Computed values

According to SevenNet-l3i5 (machine-learned potential), HfZrCSi in R3m has a shear modulus (Hill average) of 80.49 GPa, a Young's modulus (Hill average) of 206.7 GPa, an elastic constant C11 of 273.4 GPa, an elastic constant C12 of 93.33 GPa, an elastic constant C13 of 113.3 GPa and an elastic constant C33 of 247.8 GPa. At the PBEsol+U+SOC level, Eu2BiSb2 in Immm shows a density of states within about 0.2 eV of the Fermi level of 0.433 states/eV per atom, a largest spin moment on one atom of 6.697 μB and a largest orbital moment on one atom, in size of 0.038 μB. At the rev-vdW-DF2 level, W3Au in Pm-3n shows a calculated band gap of 0.00 eV. At the DFT-r2SCAN level, Ba2In5Al3 in P-4m2 (+1.5% biaxial strain in the (001) plane) shows a lattice constant a of 4.913 Å, a lattice constant c of 11.62 Å, a density of 5.505 g/cm³, a mean distance to the nearest neighbour of 2.996 Å, a shortest distance from Al to its first shell of neighbours of 2.730 Å and a longest distance from Al to its first shell of neighbours of 2.824 Å. At the PET-OMAD-S (machine-learned potential) level, rhombohedral V5C3P2 in R-3m shows an elastic constant C44 of 204.7 GPa, a Poisson's ratio (Hill average) of 0.255, a longitudinal speed of sound in a polycrystal of 8.546 km/s, a transverse speed of sound in a polycrystal of 4.899 km/s and an elastic Debye temperature of 743.4 K. According to DFT-HSE06, trigonal Ga6NP4As in P3m1 (remark: doubtful: the run may have ended in a false, metastable or unconverged electronic or spin state) has a calculated smallest direct gap of 0.295 eV. According to EAM (force field), orthorhombic Fe5PtPd4 in Cmmm has a lowest optical phonon at the zone centre (negative if imaginary) of 82.12 cm⁻¹. According to PET-OMat-S (machine-learned potential), tetragonal Nb5Mo3 in P4/mmm has an elastic constant C44 of 29.63 GPa, a highest zone-centre vibration of the computed cell of 246.4 cm⁻¹, a Poisson's ratio (Hill average) of 0.393, a longitudinal speed of sound in a polycrystal of 5.347 km/s, a transverse speed of sound in a polycrystal of 2.243 km/s and an elastic Debye temperature of 292.3 K. At the DFT-r2SCAN level, tetragonal NaYSn2O6 in P4/mmm (at the lattice parameters of NaLaSn2O6) shows a calculated band gap of 2.12 eV. At the DFT-HSE06 level, orthorhombic Cu2CdSiSe2Te2 in Fmm2 ((100) biaxial strain, ε = -0.75%) shows a volume of 25.2 Å³ per atom. According to B3LYP, tetragonal AgCuAl2Se4 in I-42m has a calculated band gap of 2.15 eV. At the DFT-PBEsol level, MnNi5Fe2 in I4/mmm (-1% biaxial strain in the (001) plane) shows a net moment of 1.39 μB per atom.